First-principles data

Calculations on an O atom (bonded to 2 In and 1 Zn; to 3 In and 1 Zn without the defect; 3.60 Å from the defect) at interstitial H (charge -1; as a hydroxyl; nearest metals Zn at 2.3 Å, In at 2.6 Å, Zn at 2.9 Å, In at 2.9 Å and Ga at 2.9 Å) in low-density amorphous InGaZnO$_4$ (5.53 g/cm³) with HSE06 on r2SCAN geometries (remark: such values missed their lab check; a learned potential made the glass; metals trap two of the electrons, and in HSE06 such forms are almost never as stable as charge +1) yield a ¹⁷O C_Q of 4.46 MHz.